Computed values

With r2SCAN+rVV10, we obtain for hexafluorobutadiene adsorbed on bare monoclinic HfO2(001) (not dissociated, surface concentration 0.95E14 cm-2) (remark: the surface is metastable, as it has a lower form; at best metastable, as a reacted form is lower in r2SCAN+rVV10; a bond of the surface opens) a deformation energy of the substrate of 1.78 eV, a deformation energy of the adsorbate of 4.10 eV, an adsorbate-surface interaction energy relative to the deformed fragments of -8.33 eV and a dispersion component of the adsorption energy from the nonlocal correlation functional of -0.53 eV.